Simulation summary

We ran ωB97M-V//ωB97X-D3(BJ) on the gas-phase oxidative addition PtCl2(CO)2 + SiH4 → PtH(SiH3)Cl2(CO)2 (remark: this method missed its lab check on transition metals' reaction enthalpies) and found that its enthalpy of reaction at 298 K is 19.1 kJ/mol, its molar Gibbs energy change on reaction at 100 °C and a pressure of 1 bar is 66.2 kJ/mol, its molar Gibbs energy change on reaction at 200 °C and a pressure of 1 bar is 79.3 kJ/mol, its molar Gibbs energy change on reaction at 300 °C and a pressure of 1 bar is 92.3 kJ/mol and its molar Gibbs energy change on reaction at 400 °C and a pressure of 1 bar is 105.2 kJ/mol.
We ran optB88-vdW//PBE0-D3(BJ) on the gas-phase reaction [CH3][N]1[SiH]2[N]([CH3])[C]12[CH3] → [CH3][N]1[SiH]2[N][C]12[CH3] + CH3 and found that its reaction enthalpy at 298 K is 272.8 kJ/mol.